Computed values

We ran HSE06 hybrid DFT on a (001)-oriented surface of MgB2C2 (space group Pnnm) (6.9 Å slab) and found that its mean NN distance is 1.621 Å, its slab thickness d between the centres of the outermost atoms is 6.235 Å and its minimum nearest-neighbour distance is 1.395 Å.
When a (11-20)-oriented surface of CaSrNF (space group R3m) (5.4 Å slab) is calculated with HSE06 hybrid DFT, the mean NN distance is 2.329 Å, the slab thickness d between the centres of the outermost atoms is 3.744 Å and the minimum nearest-neighbour distance is 2.238 Å.
We ran r2SCAN+rVV10 on a 2D sheet of InSbS4 (space group P2/m) (1-layer) and found that its mean NN distance is 2.530 Å, its thickness between the outermost atoms is 2.990 Å, its unit-cell edge length a is 3.660 Å and its cell length b is 6.374 Å.
We ran r2SCAN meta-GGA on a (110)-oriented surface of Sr6GeN2 (space group C2/m) (9.5 Å slab) and found that its mean NN distance is 2.598 Å, its slab thickness d between the centres of the outermost atoms is 8.413 Å and its minimum nearest-neighbour distance is 2.434 Å.
When a (10-10)-oriented surface of SnZn3Ca4 (space group R-3m) (7.5 Å slab) is calculated with r2SCAN meta-GGA, the mean NN distance is 3.089 Å, the slab thickness d between the centres of the outermost atoms is 6.432 Å and the minimum nearest-neighbour distance is 2.965 Å.
We ran GGA-PBEsol on a (10-11)-oriented surface of Zn3Au3Ti (space group R-3) (11.0 Å slab) and found that its mean NN distance is 2.566 Å, its slab thickness d between the centres of the outermost atoms is 8.867 Å and its minimum nearest-neighbour distance is 2.489 Å.
When the (101) surface of RhIn2 (space group I4/mcm) (6.4 Å film) is calculated with GGA-PBEsol (remark: doubtful: the cells may differ in a second way, such as a distortion that only some of them made, so their differences needn't come from the stated change), the mean NN distance is 2.655 Å, the slab thickness d between the centres of the outermost atoms is 4.832 Å and the minimum nearest-neighbour distance is 2.619 Å.
When the (110) surface of Ba2CaSeO6 (space group Fm-3m) (11.5 Å film) is calculated with HSE06 hybrid DFT, the mean NN distance is 2.025 Å, the slab thickness d between the centres of the outermost atoms is 10.91 Å and the minimum nearest-neighbour distance is 1.713 Å.
When a (100)-oriented surface of W4Nb (space group C2/m) (19.4 Å slab) is calculated with r2SCAN meta-GGA, the mean NN distance is 2.685 Å, the slab thickness d between the centres of the outermost atoms is 17.92 Å and the minimum nearest-neighbour distance is 2.583 Å.
When the (110) surface of CaSbO4 (space group P-1) (11.4 Å film) is calculated with HSE06 hybrid DFT, the mean NN distance is 1.897 Å, the slab thickness d between the centres of the outermost atoms is 9.889 Å and the minimum nearest-neighbour distance is 1.418 Å.
We ran GGA-PBEsol on a (010) film of TiMo3 (about 9 Å thick ({110} on the underlying cubic axes), with Ta for the outermost Ti) and found that its mean NN distance is 2.657 Å, its thickness between the outermost atoms is 6.662 Å and its substituent–host nearest-neighbor distance in the film is 2.695 Å.
When the (110) surface of YScRhPt (space group P4mm) (9.4 Å film) is calculated with r2SCAN meta-GGA, the mean NN distance is 2.730 Å, the slab thickness d between the centres of the outermost atoms is 7.409 Å and the minimum nearest-neighbour distance is 2.612 Å.